Computed values

| formula | space group | case | functional | remark | result |
|---|---|---|---|---|---|
| IGZO (InGaZnO4) | P2/m | zinc–zinc complex (ZnGa–ZnGa), Ga and Zn ordered in rows, charge +1, spin 3/2, about Cs symmetry, nucleus: Zn with 5 O at 1.96 to 2.07 Å, part of the defect, 2.0 Å from the atom with the most spin | PBEsol on HSE06 geometries | a mean over unlike nuclei or directions; the isotropic part lacks core polarization | isotropic ⁶⁷Zn hyperfine coupling a -15.8 MHz; axial ⁶⁷Zn hyperfine coupling b (A∥ = a + 2b) 3.90 MHz |
| one N atom replacing one O atom in amorphous In-Ga oxide (In:Ga atomic ratio 1:2) | - | O site, d(O–Ga) = 1.90, 1.90, 1.97 Å and d(O–In) = 2.54 Å in the defect-free cell | DD-PBE0 | a learned potential made the glass; not checked against measurements, and a related check on crystals missed; a single hole may be bound too weakly; one site in one model | transition level below conduction band (+1/0) 1.49 eV; transition level below conduction band (0/-1) 2.34 eV; transition level above valence band (+1/0) 2.57 eV; transition level above valence band (0/-1) 1.73 eV |
| the reaction Al(Me-amd)* → Al* + Me-amd* on Ni(111) | - | Me-amd: N,N'-dimethylacetamidinate | harmonic transition-state theory on RPBE//rev-vdW-DF2 | DFT didn't follow the whole path | log10 of the forward rate constant in s⁻¹ (200 °C) -9.1; log10 of the forward rate constant in s⁻¹ (300 °C) -5.7; log10 of the forward rate constant in s⁻¹ (400 °C) -3.3; log10 of the backward rate constant in s⁻¹ (300 °C, per site at unit coverages) 11.5 |
| the gas-phase reaction ZrCl3(OAc) → ZrCl3 + OAc | - | - | PBE0-D3(BJ) | not checked against measurements | bond dissociation enthalpy at 298 K 494.7 kJ/mol; reaction entropy at 298 K and 1 bar 174 J/(mol K) |
| MoO2I adsorbed on Mo(110) | - | - | detailed balance with unit sticking on optB88-vdW//rev-vdW-DF2 | the same calculation in rev-vdW-DF2 missed its lab check on binding energies; a bond is so stretched that an adsorbate may be little more than its pieces; some starts fell apart, so it may be short-lived | log10 of the desorption rate constant in s⁻¹ (200 °C) -46.3; log10 of the desorption rate constant in s⁻¹ (300 °C) -34.9; log10 of the desorption rate constant in s⁻¹ (400 °C) -26.9 |
| molybdenum disilicide (MoSi2) | - | (4 3 -1) face, C11b structure, unreconstructed, vicinal to (110), third lowest-energy edge termination in PBEsol at midway chemical potentials, whose least coordinated atom is Mo with 5 neighbours, with 1 fewer Si atom per period than the crystal and its terraces would have | RPBE on rescaled PBEsol geometries | not checked against measurements | work function 3.8 eV |
| O-precovered Ru(0001) (0.25 ML, hcp sites, 2×2) | - | Cl atom (bonded to 3 Ru of the surface) of reacted SiMe2Cl2 (split into C2H6ClSi (on O and Ru) and Cl (on Ru)), surface coverage 0.99 nm⁻² | r2SCAN ΔSCF on r2SCAN+rVV10 geometries | its lab check passed, but had no case like this; other products may be lower | core-level Cl 2p3/2 binding energy (from the Fermi level, calibrated to one measured line) 198.54 eV |
| titanium disilicide (TiSi2) | Fddd | vanadium on the titanium sublattice at the (001) stacking fault, 1/4[110] translation, with b the shortest axis and c the longest | r2SCAN meta-GGA | not checked against measurements | segregation energy (on the site nearest the fault plane, negative if bound) -0.012 eV; segregation energy (on the lowest site near the fault, negative if bound) -0.024 eV |
| multilayer WSe2 (layers: 7, stacking: AbA BcB CaC AbA BcB CaC AbA) | - | stacking notation starts at the bottom, capitals mark anions | rev-vdW-DF2 with spin-orbit coupling | not checked against measurements | share of the valence band maximum on layer 6 from the bottom 1 %; share of the valence band maximum on layer 7 from the bottom 99 %; conduction band minimum relative to the vacuum above (at 0.56 of the way from Γ to K) -4.358 eV; share of the conduction band minimum on layer 1 from the bottom 27 %; share of the conduction band minimum on layer 2 from the bottom 38 %; share of the conduction band minimum on layer 3 from the bottom 24 % |
| bare, unpassivated (110) RuAl | - | surface Ru atom (bonded to 6 Al and 4 Ru, and to S of the adsorbate; 0.2 Å above the adsorbate-free surface's top heavy atom; one of 2 alike) beside reacted SF4 (split into FS (on Ru), F (on Al) and 2 × F (on Al and Ru)), surface coverage 1.00 nm⁻² | PBEsol ΔSCF on r2SCAN+rVV10 geometries | its lab check passed, but had no case like this; its calibration, in a metal, may not carry over; other products may be lower | core-level Ru 3d5/2 binding energy (from the Fermi level, calibrated to one measured line) 279.07 eV |
| gaseous Rh(acac)(cod) | - | acac: acetylacetonato, cod: 1,5-cyclooctadiene | PBE0-D3(BJ) | - | dipole moment 0.66 D; HOMO energy -5.79 eV; calculated HOMO-LUMO gap 4.77 eV; zero-point energy 779.6 kJ/mol; standard entropy at 298 K 527 J/(mol K); harmonic wavenumber of the strongest infrared band 1645 cm-1 |
| nickel monosilicide (NiSi) | Pnma | unsupported (001) film with a thickness of 1.67 nm, made, 24 atomic planes, Si termination top and bottom, bulk-truncated d12(Si–Ni) = 0.59 Å, 300 K, I ∥ [010] | PBEsol on rescaled r2SCAN geometries | not checked against measurements; a slightly lower magnetic state may exist | ballistic conductance per width 11.5 G₀/nm; ballistic conductance per cross-sectional area 0.535 ×10¹⁵ S/m²; ratio to the bulk's ballistic conductance per area 0.927; ratio to the bulk's conductivity (at the same constant relaxation time) 0.776 |
| trivalent Si center back-bonded to two Si atoms and one O atom near the Si(001)/HfSiO4 interface | - | 0.6 Å into the Si from interface 2, the lower (001) face of Si against HfSiO4, total charge 0, reaction: Si-H → bare Si + H in a nearby bond | r2SCAN + harmonic transition-state theory | one path at one site in one model; only H's modes are counted; no tunnelling; the same calculation in HSE06 missed its lab check | kinetic isotope effect on the forward rate, hydrogen over deuterium (at 125 °C) 1.8; kinetic isotope effect on the forward rate, hydrogen over deuterium (at 400 °C) 1.6 |
| pristine (100) surface of TiN | - | reaction [C6H6N]* + WF6 → F* + [C6H6N]WF5 at a full inhibitor layer of aniline (bound by aniline → C6H6N* + ½ H2; 4.5 per nm²), A = 1.78 nm², P = 10 Pa | transition-state theory on rev-vdW-DF2//r2SCAN+rVV10 | not checked against measurements; from a constrained structure, not a true saddle; other bonds change too; the top may be a constrained point on the way into the layer; with estimated vibrations | log10 of the rate constant of the reaction from the adsorbed state in s⁻¹ (400 °C) -2.9 |
| In-Ga-O in the amorphous phase (In:Ga at. ratio 1:5) | - | O atom (bonded to 3 Ga; to 1 In and 2 Ga without the defect; 2.43 Å from the defect) at interstitial H (charge -1; as H on metal; nearest metals Ga at 1.7 Å, In at 2.0 Å, Ga at 3.1 Å, Ga at 3.2 Å and Ga at 3.2 Å) | HSE06 on r2SCAN geometries | such values missed their lab check; a learned potential made the glass; usually not the lowest form at this charge; includes a lasting rearrangement of the glass | quadrupole coupling C_Q of ¹⁷O 5.01 MHz |
| butanal adsorbed on bare θ-TaN(0001), ending in Ta | - | associative (non-dissociative) adsorption at 1.12 nm⁻² | rev-vdW-DF2 | the same calculation in r2SCAN+rVV10 missed its lab check; the surface is metastable, as it has a lower form | adsorption energy (negative if bound) -3.15 eV |
| amorphous In-Zn oxide (In:Zn = 1:1) | - | Zn atom (with a share of the trapped electrons; neighbours O at 1.82, 1.87 and 1.90 Å; nearest metal Zn at 2.89 Å; 3.33 Å from the defect) at an O vacancy (charge 0; the missing O was bonded to 3 In and 1 Zn; nearest metals Zn at 1.8 Å, In at 2.0 Å, In at 2.5 Å, In at 2.7 Å and Zn at 2.8 Å) | LAK on r2SCAN geometries | such values missed their lab check; a learned potential made the glass | quadrupole coupling C_Q of ⁶⁷Zn 55.8 MHz; field-gradient asymmetry η 0.45 |
| pristine (0001) facet of Co | - | ordered monolayer of the amine C12H27N (R-NH2 → RNH2*, R = dodecyl), packing density 3.81 molecules/nm², 1 per supercell | r2SCAN+rVV10 on rev-vdW-DF2 geometries | this kind of calculation missed its lab check; such changes were mostly too negative | change in work function on coating -2.66 eV |
| TaNiB | Cmcm | r2SCAN-optimized geometry with lattice parameters c < a < b | HSE06 hybrid DFT | - | ballistic conductance per area (across the (001) plane) 0.442 ×10¹⁵ S/m²; ballistic conductance per area (across the (100) plane) 0.477 ×10¹⁵ S/m²; ballistic conductance per area (across the (010) plane) 0.231 ×10¹⁵ S/m²; ballistic conductance per area (across the (110) plane) 0.470 ×10¹⁵ S/m²; ballistic conductance per area (across the (101) plane) 0.455 ×10¹⁵ S/m²; ballistic conductance per area (across the (011) plane) 0.432 ×10¹⁵ S/m² |
| step in which adsorbed Al(CH3)2 and adsorbed ScCl3 react to give adsorbed Al(CH3)2Cl and adsorbed ScCl2 on Al/Sc-terminated Al3Sc(111) | - | - | rev-vdW-DF2 | the saddle is only one stage's, and another may be higher; DFT didn't follow the whole path | Sc-Cl distance in the transition state (breaking bond) 4.14 Å; Al-Cl distance in the transition state (forming bond) 2.21 Å; magnitude of the transition state's imaginary frequency (rigid slab) 40 cm-1; net Bader charge on the adsorbate in the transition state -0.43 e; zero-point correction to the forward barrier -0.02 eV |
| outward H diffusion at Pt(111) | - | absorbed H (up to 2.15 Å deep) to adsorbed, each in its lowest-energy site, 2.1 atoms/nm², over-barrier hopping only | BEEF-vdW + harmonic transition-state theory on rescaled rev-vdW-DF2 geometries and vibrations | - | log10 of the rate constant in s⁻¹ (200 °C) 12.8; log10 of the rate constant in s⁻¹ (300 °C) 12.9; log10 of the rate constant in s⁻¹ (400 °C) 13.0 |
| monoclinic zirconium dioxide | - | substitutional lanthanum impurity at the zirconium site (LaZr) | DD-RSH-CAM | - | distance from the La atom to its nearest neighbour, O (charge +1) 2.24 Å; displacement of the La atom from the lattice site (charge +1) 0.22 Å; distance from the La atom to its nearest neighbour, O (charge -1) 2.25 Å; displacement of the La atom from the lattice site (charge -1) 0.12 Å |
| O_N substitutional defect at the 180° DW on (21-30) in wz-AlN | - | IDB*-type domain wall, kink period 2½ cells, stepping by propagation of existing kinks, biaxially strained +2% normal to the polar direction, charge +1, one defect for every 82 Å² of wall | r2SCAN on r2SCAN+rVV10 geometries | not checked against measurements; uncorrected for its images' field, which can attract the wall | binding energy to the wall (positive if they attract) 0.120 eV; size of its energy difference between the two domains 0.000 eV |
| polar o-Hf0.5Zr0.5O2 with 6.25% of the cations replaced by Ce | - | film constrained in plane to the (111) net of the polar phase, biaxially strained by +2%, own lowest-energy orientation, alloy modeled by one Hf15Zr15Ce2O64 SQS | DFT (PBEsol) | not checked against measurements | energy relative to the polar Pca21 film 0.0 meV per formula unit |
| V_O with 2 added H near the a-HfO2/a-InGa3Zn2O8 interface | - | at a depth of 6.3 Å in amorphous InGa3Zn2O8 from interface 1 | HISS | one site in one model; a nearby site is lower; a lower state of another sort isn't counted; a lower structure may be missing; the passivant doesn't stay bonded at the defect; the defect moves or rebonds away from this site; includes a wider rearrangement of the stack; not checked against measurements | binding energy (positive if bound) relative to 2 free H atoms (Fermi level at the VBM of amorphous InGa3Zn2O8) 12.52 eV; binding energy (positive if bound) relative to 2 free H atoms (Fermi level at mid-gap of amorphous InGa3Zn2O8) 8.70 eV |
| the reaction Ta(CH3)2Cl2* → Ta(CH3)2Cl* + Cl* on Si-terminated TaSi2(10-12) | - | - | harmonic transition-state theory on rev-vdW-DF2 | this method missed its lab check on barriers; the surface itself rearranges | log10 of the forward rate constant in s⁻¹ (200 °C) 8.1; log10 of the forward rate constant in s⁻¹ (300 °C) 8.9; log10 of the forward rate constant in s⁻¹ (400 °C) 9.4; log10 of the backward rate constant in s⁻¹ (300 °C, per site at unit coverages) 2.8 |
| gaseous CoF4 | - | name: cobalt tetrafluoride | binary-encounter-Bethe (BEB) theory on Hartree-Fock orbitals with an ωB97M-V threshold | not checked against measurements; Hartree-Fock's electronic state may differ from DFT's | total electron-impact ionization cross section at 15 eV 0.0127 Å²; total electron-impact ionization cross section at 20 eV 0.340 Å²; total electron-impact ionization cross section at 30 eV 2.14 Å²; total electron-impact ionization cross section at 50 eV 4.36 Å²; total electron-impact ionization cross section at 70 eV 5.45 Å²; total electron-impact ionization cross section at 100 eV 6.08 Å² |
| wurtzite AlN with 8.33% Mg and 8.33% Sn on the cation sublattice | - | 0 GPa, Al40Mg4Sn4N48 quasirandom supercell, single configuration | HSE06 hybrid DFT | the same calculation in r2SCAN+rVV10 missed its lab check | optical permittivity perpendicular to c 4.33; optical permittivity along c 4.54 |
| amorphous-phase Ga2O3 | - | Ga atom (bonded to 5 O; 3.09 Å from the defect) at interstitial H (charge -1; as H on metal; nearest metals Ga at 1.6 Å, Ga at 2.3 Å, Ga at 2.6 Å, Ga at 2.7 Å and Ga at 3.1 Å) | r2SCAN meta-GGA | such values missed their lab check; a learned potential made the glass; usually not the lowest form at this charge; includes a lasting rearrangement of the glass | quadrupole coupling C_Q of ⁷¹Ga 14.1 MHz; field-gradient asymmetry η 0.77 |
| wurtzite Ga0.75Sc0.25N doped with 50% Al on the cation sites | - | 0 GPa, Al24Sc12Ga12N48 quasirandom supercell, single configuration | r2SCAN meta-GGA | - | lattice constant a 3.240 Å; lattice constant c 5.077 Å |
| amorphous multicomponent oxide with In, Ga and Zn cations in a mole ratio of 1:3:2 | - | Zn atom (bonded to 4 O; 3.88 Å from the defect) at an O vacancy holding one H (charge -1; as H on metal; the missing O was bonded to 1 In, 1 Ga and 2 Zn; nearest metals Zn at 1.4 Å, Ga at 1.6 Å, Zn at 2.3 Å, In at 2.4 Å and Ga at 3.4 Å) | HSE06 on r2SCAN geometries | such values missed their lab check; a learned potential made the glass; it may ionize in a larger cell; metals trap two of the electrons, and in HSE06 such forms are almost never as stable as charge +1 | quadrupole coupling C_Q of ⁶⁷Zn 33.0 MHz |
| wurtzite GaN with B on 25% of the cation sites | - | stress-free, one quasi-random Ga36B12N48 cell, uniform polarization reversal through the layered hexagonal structure | r2SCAN+rVV10 | - | volume per cation site (at the transition state) 21.25 Å³; c/a ratio (at the transition state) 1.716; calculated band gap (at the transition state) 2.5 eV |